Simulation summary

When tetragonal Zr6AgAu (I4/mmm) is calculated with r²SCAN, the colour CIELAB (L*) is 84, the colour CIELAB (a*) is 0.00, the colour CIELAB (b*) is 8 and the colour CIELAB (C*) is 8.
We ran r²SCAN on ZnGa8Al2 (P4/mmm) and found that its colour CIELAB (L*) is 97, its colour CIELAB (a*) is 0.00, its colour CIELAB (b*) is 0.00 and its colour CIELAB (C*) is 0.00.
We ran r²SCAN on tetragonal YAg4Al8 (I4/mmm) and found that its colour CIELAB (L*) is 85, its colour CIELAB (a*) is 0.00, its colour CIELAB (b*) is -2 and its colour CIELAB (C*) is 2.
When CeIr5 (P6/mmm) is calculated with r²SCAN, the colour CIELAB (L*) is 85, the colour CIELAB (a*) is 1, the colour CIELAB (b*) is 3 and the colour CIELAB (C*) is 4.
When ScNi2Sn (P63/mmc) is calculated with r²SCAN, the colour CIELAB (L*) is 73, the colour CIELAB (a*) is 4, the colour CIELAB (b*) is 3 and the colour CIELAB (C*) is 5.
When Ba2Au3Zn2 (Cmcm) is calculated with r²SCAN, the colour CIELAB (L*) is 80, the colour CIELAB (a*) is 2, the colour CIELAB (b*) is 4 and the colour CIELAB (C*) is 4.
When cubic NiIrCuSn (F-43m) is calculated with r²SCAN, the colour CIELAB (L*) is 75, the colour CIELAB (a*) is -3, the colour CIELAB (b*) is 1 and the colour CIELAB (C*) is 3.
We ran r²SCAN on ScFe2Al10 (Cmcm) and found that its colour CIELAB (L*) is 81, its colour CIELAB (a*) is 0.00, its colour CIELAB (b*) is 0.00 and its colour CIELAB (C*) is 0.00.
When AuZnIn2 (Amm2) is calculated with r²SCAN, the colour CIELAB (L*) is 93, the colour CIELAB (a*) is -1, the colour CIELAB (b*) is 1 and the colour CIELAB (C*) is 2.
We ran r²SCAN on cubic Tb4RhCd (F-43m) and found that its colour CIELAB (L*) is 79, its colour CIELAB (a*) is -3, its colour CIELAB (b*) is -3 and its colour CIELAB (C*) is 5.
When orthorhombic ordered Mg0.75Zn0.25 (Cmcm) is calculated with r²SCAN, the colour CIELAB (L*) is 95, the colour CIELAB (a*) is 0.00, the colour CIELAB (b*) is -1 and the colour CIELAB (C*) is 1.
When tetragonal Fe3Pd (P4/mmm) is calculated with r²SCAN, the colour CIELAB (L*) is 79, the colour CIELAB (a*) is 1, the colour CIELAB (b*) is -1 and the colour CIELAB (C*) is 1.
We ran r²SCAN on orthorhombic ErNiSi2 (Cmcm) and found that its colour CIELAB (L*) is 75, its colour CIELAB (a*) is -2, its colour CIELAB (b*) is 3 and its colour CIELAB (C*) is 4.
When hexagonal SrZn3Sb3 (P63/m) is calculated with r²SCAN+rVV10, the colour CIELAB (L*) is 64, the colour CIELAB (a*) is -3, the colour CIELAB (b*) is -11 and the colour CIELAB (C*) is 12.
When tetragonal MnIrPtAl (I-4m2) is calculated with r²SCAN, the colour CIELAB (L*) is 81, the colour CIELAB (a*) is -1, the colour CIELAB (b*) is -1 and the colour CIELAB (C*) is 1.
We ran r²SCAN on orthorhombic MgPdAl2 (Cmcm) and found that its colour CIELAB (L*) is 80, its colour CIELAB (a*) is 5, its colour CIELAB (b*) is 4 and its colour CIELAB (C*) is 6.
When tetragonal LaPdPt2 (P4/mmm) is calculated with r²SCAN, the colour CIELAB (L*) is 78, the colour CIELAB (a*) is -2, the colour CIELAB (b*) is 2 and the colour CIELAB (C*) is 3.
We ran r²SCAN on tetragonal NiRh4CuAl2 (P4/mmm) and found that its colour CIELAB (L*) is 82, its colour CIELAB (a*) is 0.00, its colour CIELAB (b*) is 4 and its colour CIELAB (C*) is 4.
We ran r²SCAN on tetragonal CoNi6Rh (P4/mmm) and found that its colour CIELAB (L*) is 86, its colour CIELAB (a*) is 1, its colour CIELAB (b*) is 0.00 and its colour CIELAB (C*) is 1.
We ran r²SCAN on tetragonal ZrRhPd2 (P4/mmm) and found that its colour CIELAB (L*) is 82, its colour CIELAB (a*) is 0.00, its colour CIELAB (b*) is -4 and its colour CIELAB (C*) is 4.
We ran r²SCAN on tetragonal Sr2Pt3GaGe4 (P-4m2) and found that its colour CIELAB (L*) is 81, its colour CIELAB (a*) is -5, its colour CIELAB (b*) is 9 and its colour CIELAB (C*) is 10.
When tetragonal Ba5Mg4Ag4 (I4/m) is calculated with r²SCAN, the colour CIELAB (L*) is 84, the colour CIELAB (a*) is -2, the colour CIELAB (b*) is 5 and the colour CIELAB (C*) is 5.
We ran r²SCAN on Nb2NiCu (P4/mmm) and found that its colour CIELAB (L*) is 78, its colour CIELAB (a*) is 6, its colour CIELAB (b*) is 4 and its colour CIELAB (C*) is 7.
We ran r²SCAN on Sr2Pd4ZnSn3 (P-4m2) and found that its colour CIELAB (L*) is 83, its colour CIELAB (a*) is -6, its colour CIELAB (b*) is 14 and its colour CIELAB (C*) is 15.